Simulation summary

With r2SCAN+U, we obtain for Ag5Cu3F12 [P-62m] a magnetization M of 0.20 μB per atom. Calculations on Pd2Ag2Au7 [Immm, orthorhombic] with DFT-r2SCAN yield an E_form of -0.02 eV/atom. With DFT-r2SCAN, we obtain for La2ScAl2 [P4/mbm, tetragonal] a NN Al–Al separation of 2.68 Å, a nearest-neighbour bond length d(Sc–Al) of 3.10 Å and a nearest-neighbour bond length d(La–Al) of 3.26 Å. With DFT-r2SCAN, we obtain for Y6As3P2Se [C2/m, monoclinic] a hyperbolic spectral bandwidth Δ(ħω) of 0.00 eV and a mean imaginary part of the interband dielectric function from 800 to 2500 nm of 0.44.